r2SCAN+rVV10 gives HgUO2(TeO3)2 in No. 12 an effective mass of holes at 29° to the ab-plane normal of 0.74 m_0, a hole effective mass at 10° from [10−1] of 2.0 m_0 and a b-axis hole effective mass of 2.1 m_0. DFT (r2SCAN) predicts that SrV2O6 in C2/c has a hole effective mass at 19 degrees from the crystallographic c direction of 7.6 m_0, a b-axis hole effective mass of 14 m_0 and an effective mass of holes at 19° to the bc-plane normal of 15 m_0.